{"compound": "silicon carbide", "space_group": "F-43m", "system": "shear displacement of 1/6[11-2] across the (111) slip plane, in the glide set, with 2×10²⁰ free holes per cm³", "method": "LDA on r2SCAN geometries", "remark": "not checked against measurements", "unstable stacking fault energy (relaxed only along the normal) [mJ/m²]": 2889, "fault energy after the whole slip (relaxed only along the normal) [mJ/m²]": -3.6}
{"compound": "aqueous Si-C bond breaking with water as the reactant (Si(OH)3-CH2SiH3 cluster for SiC or SiCO)", "system": "no further explicit waters, etchant at 1 mol/L, direct path with no adduct", "method": "r2SCAN-D4/SMD//B3LYP-D4", "remark": "this method missed its lab check", "Gibbs energy of the reactant complex relative to the separated reactants (25 °C) [kJ/mol]": 5.4, "Gibbs energy of the transition state relative to the separated reactants (Si-O forms, Si-C breaks and H transfer, 25 °C) [kJ/mol]": 187.2, "Gibbs energy of the product complex relative to the separated reactants (25 °C) [kJ/mol]": -71.4}
{"compound": "Si2Cl6 adsorbed on a free monolayer of h-BN", "system": "coverage 0.74 per nm², intact", "method": "r2SCAN+rVV10", "shortest nonbonded distance from adsorbate Cl to surface B [Å]": 3.39, "largest change in Si-Si bond length on adsorption [Å]": 0.030, "largest change in Si-Cl bond length on adsorption [Å]": 0.002}
{"compound": "rutile SnO2", "space_group": "P42/mnm", "system": "In on Sn's site, charge -1, no free-carrier scattering, averaged over directions", "method": "r2SCAN + T-matrix and Boltzmann transport", "remark": "this method missed its lab check on dopants that give free carriers; the defect's scattering is probably a little low", "lattice thermal conductivity at 300 K (1e17 defects/cm³) [W/(m K)]": 47.1, "lattice thermal conductivity at 300 K (1e18 defects/cm³) [W/(m K)]": 47.1, "lattice thermal conductivity at 300 K (1e19 defects/cm³) [W/(m K)]": 46.8, "lattice thermal conductivity at 300 K (1e20 defects/cm³) [W/(m K)]": 44.1, "lattice thermal conductivity at 300 K (1e21 defects/cm³) [W/(m K)]": 32.0}
{"compound": "gaseous c-C4F8O⁻", "system": "doublet, much stretched, anion of: octafluorotetrahydrofuran", "method": "ωB97X-D3(BJ)", "zero-point energy [eV]": 1.341}
{"compound": "Si36N22C28H54 model of a-SiCN:H at 39 at% H", "system": "reaction Si-N + HCl → Si-Cl + H-N of one molecule with one Si-N bond, at one 1.77 Å bond picked for a low transition state, with the attacked Si bonded to 1 H, 1 N and 2 C, and the leaving N to 1 H and 2 Si at angles of 114° and 121° to the bond", "method": "r2SCAN+rVV10", "remark": "this method missed its lab check on reaction energies; the glass is a bond-switching model", "free energy of reaction (each gas at 1 bar, 25 °C) [eV]": -1.07, "free energy of reaction (each gas at 1 bar, 400 °C) [eV]": -0.51, "free energy of reaction (each gas at 1 bar, 900 °C) [eV]": 0.21}
{"compound": "Ru(0001), with a full layer of H in fcc hollows", "system": "reaction HfCp(NMe2)3 → C11H22HfN3* + H* (by C-H scission; HfCp(NMe2)3 = (cyclopentadienyl)tris(dimethylamido)hafnium), 1.01 nm² cell", "method": "rev-vdW-DF2//r2SCAN+rVV10", "remark": "not checked against measurements", "reaction energy (from the separated reactants to the adsorbed products, with the surface annealed) [eV]": 0.01}
{"compound": "tetragonal (P42/nmc) ZrO2 with S on 3.12% of the anion sites", "system": "stress-free, Zr32O62S2 cell", "method": "r2SCAN meta-GGA", "remark": "the same calculation in r2SCAN+rVV10 missed its lab check; the tetragonal cell is distorted, and is tetragonal only on average; functionals disagree widely", "mean static permittivity (at fixed strain)": 43.8, "lowest principal static permittivity (at fixed strain)": 20.2, "middle principal static permittivity (at fixed strain)": 47.4, "highest principal static permittivity (at fixed strain)": 63.7}
{"compound": "bare Cu(111)", "system": "reaction [CO2]H* + RuO4 → [CO2]ORuO2(OH)* at a full inhibitor layer of HCOOH (bound by HCOOH → CHO2* + ½ H2; 6.7 per nm²), 1.48 nm² cell", "method": "r2SCAN+rVV10", "reacting H-O distance at the transition state [Å]": 1.15, "reacting C-O distance at the transition state [Å]": 2.33, "reacting C-H distance at the transition state [Å]": 1.41}
{"compound": "nitrogen–molybdenum neutral-atom pair in isolation", "system": "lowest electronic state found, relative to the separate atoms", "method": "scalar-relativistic PBE0", "remark": "not checked against measurements", "interaction energy (0.45 Å apart) [eV]": 823.1, "interaction energy (0.5 Å apart) [eV]": 611.2, "interaction energy (0.6 Å apart) [eV]": 348.7, "interaction energy (0.7 Å apart) [eV]": 199.0, "interaction energy (0.8 Å apart) [eV]": 110.4, "interaction energy (0.9 Å apart) [eV]": 59.90}
{"compound": "niobium trialuminide", "space_group": "I4/mmm", "system": "stoichiometric crystal, D022 structure", "method": "r2SCAN + transition-state theory with r2SCAN vibrations", "remark": "this method missed its lab check on diffusion in compounds; leaves out a mechanism that could be faster; uses lower magnetic states in which it wasn't relaxed; a lower path may exist", "Arrhenius activation energy at 300 °C of the net-transport (not tracer) diffusivity of whole formula units (in the basal plane) [eV]": 5.04, "log10 of the net-transport (not tracer) diffusivity of whole formula units in cm²/s at 100 °C (in the basal plane)": -67.6, "log10 of the net-transport (not tracer) diffusivity of whole formula units in cm²/s at 300 °C (in the basal plane)": -43.9, "log10 of the net-transport (not tracer) diffusivity of whole formula units in cm²/s at 400 °C (in the basal plane)": -37.3, "prefactor of the net-transport (not tracer) diffusivity of whole formula units (in the basal plane) [cm²/s]": 2, "activation volume of the net-transport (not tracer) diffusivity of whole formula units (in the basal plane) [atomic volumes]": 1.60}
{"compound": "gaseous Si(CF3)F2", "system": "name: difluoro(trifluoromethyl)silicon", "method": "ωB97M-V//ωB97X-D3(BJ)", "remark": "not checked against measurements", "vertical ionization energy [eV]": 10.01, "adiabatic ionization energy [eV]": 8.77, "vertical electron affinity [eV]": 1.97, "anion vertical detachment energy [eV]": 3.46}
{"compound": "indium nitride", "space_group": "P6_3mc", "system": "In-site Mn at an IDB* on the (10-10) plane, charge -1", "method": "PBEsol on r2SCAN geometries", "remark": "not checked against measurements; the charge may not stay on the guest", "segregation energy (on the site nearest the fault plane, negative if bound) [eV]": -0.079}
{"compound": "amorphous In-Ga-Zn-O (In:Ga:Zn = 4:2:3)", "system": "In atom (bonded to 5 O; 3.09 Å from the defect) at interstitial H (charge -1; as a hydroxyl; nearest metals Ga at 2.2 Å, Zn at 2.2 Å, Ga at 2.5 Å, Zn at 2.6 Å and In at 3.1 Å)", "method": "HSE06 on r2SCAN geometries", "remark": "such values missed their lab check, which had only other elements; a learned potential made the glass; metals trap two of the electrons, and in HSE06 such forms are almost never as stable as charge +1; includes a lasting rearrangement of the glass", "quadrupole coupling C_Q of ¹¹⁵In [MHz]": 236}
{"compound": "amorphous In-Ga-Zn-O (In:Ga:Zn = 1:2:1)", "system": "O vacancy holding one H (charge 0; as H on metal; the missing O was bonded to 1 In and 2 Ga; nearest metals In at 1.5 Å, Ga at 1.8 Å, Zn at 2.3 Å, Ga at 2.8 Å and Zn at 3.7 Å)", "method": "r2SCAN meta-GGA", "remark": "not checked against measurements; a learned potential made the glass; this form is never the stable one in HSE06", "standard deviation of the whole ESR pattern from In, Ga and H hyperfine splittings [mT]": 309.3, "standard deviation of the whole ESR pattern from In, Ga and H hyperfine splittings (without the nucleus that adds most) [mT]": 18.8, "participation ratio of the spin (as a share of a cell of about 170 atoms)": 0.051}
{"compound": "Mo-substitutional Sn in freestanding ML 2H-MoS2", "method": "dielectric-dependent range-separated hybrid r2SCAN", "most stable charge with Fermi level in mid gap [e]": 0.00, "highest stable charge [e]": 1, "lowest stable charge [e]": -2}
{"compound": "solid Zr(C14H20NSi2)(NMe2) (C14H20NSi2 has SMILES C[Si](C)([N-][Si](C)(C)[c-]1cccc1)[c-]1cccc1)", "system": "molecular crystal, space group P21/c, 4 formula units per primitive cell", "method": "rev-vdW-DF2", "density [g/cm³]": 1.428, "lattice constant along the unique axis [Å]": 26.887}
{"compound": "Al(Me-amd)I2* → Al(Me-amd)I* + I* on the Al/Sc-terminated Al3Sc(111) surface", "system": "Me-amd: N,N'-dimethylacetamidinate", "method": "harmonic transition-state theory on r2SCAN+rVV10//rev-vdW-DF2", "remark": "the same calculation in rev-vdW-DF2 missed its lab check on barriers", "log10 of the backward rate constant in s⁻¹ (300 °C, per site at unit coverages)": 8.1, "log10 of the reaction probability per collision from the gas (300 °C)": 0.0}
{"compound": "silanol-terminated SiO2(101) in the α-cristobalite structure, α_OH = 4.9 OH/nm² (single silanols only)", "system": "reaction O-H* + SiPh(OMe)3 → O-SiPh(OMe)2* + MeOH (first ligand exchange), 1.63 nm² cell", "method": "rev-vdW-DF2//r2SCAN+rVV10", "remark": "r2SCAN+rVV10 missed its lab check on barriers; a higher saddle may lie on the way", "activation barrier (from the adsorbed state) [eV]": 1.11, "transition-state energy (relative to the separated reactants) [eV]": 0.04, "reverse barrier (from the adsorbed products) [eV]": 1.01, "overall barrier (largest rise from any state to a later one, desorption included) [eV]": 1.11}
{"compound": "diamond (carbon)", "system": "N–H defect pair (N_C–H_i), charge 0, atom: N with 1 H at 1.30 Å and 3 C at 1.45 Å, part of the defect", "method": "HSE06 ΔSCF on r2SCAN geometries", "remark": "such values missed their lab check", "core-level N 1s binding-energy shift (relative to N on C's site at charge +1) [eV]": -3.93}
{"compound": "MoP", "space_group": "P-6m2", "method": "r2SCAN meta-GGA", "remark": "not checked against measurements", "bulk ballistic conductance per area at 300 K (along [11-20]) [×10¹⁵ S/m²]": 0.600}
{"compound": "amorphous In-Ga-Zn-O (In:Ga:Zn = 5:1:6)", "system": "Zn atom (bonded to 4 O; 3.30 Å from the defect) at interstitial H (charge +1; as a hydroxyl; nearest metals Zn at 2.2 Å, Zn at 2.3 Å, Zn at 2.4 Å, In at 2.8 Å and In at 2.9 Å)", "method": "r2SCAN meta-GGA", "remark": "such values missed their lab check; a learned potential made the glass", "quadrupole coupling C_Q of ⁶⁷Zn [MHz]": 12.7, "field-gradient asymmetry η": 0.47}
{"compound": "a-InGaZnO4 (cooling rate 3 K/ps)", "system": "O atom (bonded to 1 In, 1 Ga and 1 Zn at 1.83 to 2.15 Å), defect-free, quenched sample 7", "method": "LAK on r2SCAN geometries", "remark": "such values missed their lab check; a learned potential made the glass", "quadrupole coupling C_Q of ¹⁷O [MHz]": 4.04}
{"compound": "cleavage of one Al–F bond in adsorbed Al(N(CH3)2)F2 to give adsorbed Al(N(CH3)2)F and F on Al-terminated Al3Ti(110)", "method": "rev-vdW-DF2", "Al-F distance in the transition state (breaking bond) [Å]": 3.18, "magnitude of the transition state's imaginary frequency (rigid slab) [cm-1]": 118, "net Bader charge on the adsorbate in the transition state [e]": -1.47, "zero-point correction to the forward barrier [eV]": -0.03}